Computed values

With r²SCAN+rVV10 with HSE06 band edges, we obtain for chlorine in an interstitial position in paraguanajuatite (Bi$_2$Se$_3$) (with the pure elements as reservoirs) (remark: a lower state may be missing; the guest may have taken a host atom's site; not converged with the cell's size; not checked against measurements) a defect formation energy with E$_F$ halfway between the VBM and CBM of 0.38 eV and an equilibrium charge state for a mid-gap Fermi level of -1 e.

Calculations on iron in an interstitial position in indium aluminum arsenide In$_3$AlAs$_4$ (#215) (an ordered alloy, with the pure elements as reservoirs) with r²SCAN+rVV10 with HSE06 band edges (remark: a lower state may be missing; not checked against measurements) yield a defect formation energy with E$_F$ halfway between the VBM and CBM of 1.83 eV and an equilibrium charge state for a mid-gap Fermi level of 2 e.

With HSE06 hybrid DFT, we obtain for arsenic incorporated on the germanium sublattice in Ge$_4$SeS$_3$ (#2) (an ordered alloy, on the 2i site with 2 S + 1 Se neighbours at a mean 2.47 Å, with the pure elements as reservoirs) (remark: not checked against measurements) a defect formation energy with E$_F$ halfway between the VBM and CBM of 0.92 eV, an equilibrium charge state for a mid-gap Fermi level of 1 e, a ΔE$_f$(q = +1) with the Fermi energy at the VBM of 0.10 eV and a ΔE$_f$(q = -1) with the Fermi energy at the VBM of 2.21 eV.

Calculations on Li on Bi's site in BiSbTe3 (P2/m) (an ordered alloy, with the pure elements as reservoirs) with rev-vdW-DF2 with HSE06 band edges (remark: an unsure finite-size correction; not checked against measurements) yield a defect formation energy with E$_F$ halfway between the VBM and CBM of -0.95 eV and an equilibrium charge state for a mid-gap Fermi level of -2 e.